{"formula": "Pd3Sn4", "sg": "P-1", "xc": "r2SCAN+rVV10", "electronic density of states near the Fermi level (within about 0.4 eV) [states/eV per atom]": 0.360}
{"formula": "orthorhombic chromium monoboride (100) surface", "case": "t_film = 8.7 Å", "lab value": "CrB (Cmcm): work function 3.03 eV (298 K)", "xc": "HISS", "E_vac − EF [eV]": 4.1}
{"formula": "paraelectric barium aluminate", "lab value": "BaAl2O4 (P63): formation enthalpy -2326 kJ/mol", "xc": "LDA", "remark": "doubtful: it includes the strain energy of another functional's geometry", "formation energy [eV per atom]": -3.4}
{"formula": "AlB2-type hafnium diboride (10-11) surface", "sg": "P6/mmm, no. 191", "case": "t_film = 14.9 Å", "lab value": "bulk HfB2 (P6/mmm): band gap 0 eV (a metal, no gap)", "xc": "HSE03", "computed band gap [eV]": 0.0}
{"formula": "ordered Zr₀.₂₅Ti₀.₇₅Zn₂", "sg": "P3m1, no. 156", "xc": "r²SCAN", "electronic density of states near the Fermi level (within about 0.4 eV) [states/eV per atom]": 0.438, "spin polarization P close to the Fermi level [%]": -7.21, "maximum site-projected spin moment [Bohr magnetons]": 1.435}
{"formula": "RuCo₂Ni₃Al₆", "sg": "I4mm, no. 107", "case": "neutral Co-on-Ni antisite (Co_Ni) (site 3 of 3), 24-atom supercell", "xc": "r²SCAN", "average nearest-neighbor outward relaxation at the defect site [Å]": -0.019, "maximum atomic displacement in the host lattice [Å]": 0.020}
{"formula": "ordered NbW₀.₂Mo₀.₈ (101) surface", "sg": "P4/mmm, no. 123", "case": "t_film = 6.3 Å", "xc": "rev-vdW-DF2", "remark": "doubtful", "electronic density of states near the Fermi level (within about 0.2 eV) [states/eV per atom]": 0.982}
{"formula": "SrMnTeO₆", "sg": "P312, no. 149", "case": "neutral Mn interstitial (Mnᵢ), 27-atom supercell", "xc": "TASK", "total spin magnetic moment of the cell [Bohr magnetons]": 16, "maximum site-projected spin moment [Bohr magnetons]": 4.330}
{"formula": "Hf5Ru4In", "sg": "P4/mmm", "case": "(110) surface, 4.5 Å film", "xc": "r²SCAN", "E_vac − EF [eV]": 4.2}
{"formula": "strontium zinc oxide (11-20) surface", "sg": "R-3m, no. 166", "case": "t_film = 5.7 Å", "xc": "r²SCAN", "EA [eV]": 2.0}
{"formula": "BaCaNi", "sg": "P2₁/m, no. 11", "xc": "PBEsol", "wavenumber of the lowest-lying optical phonon at the Brillouin zone centre (negative if imaginary) [1/cm]": 51.16}
{"formula": "tetraberyllium boride (100) surface", "sg": "P4/nmm, no. 129", "case": "t_film = 5.0 Å", "xc": "r²SCAN", "E_vac − EF [eV]": 4.7}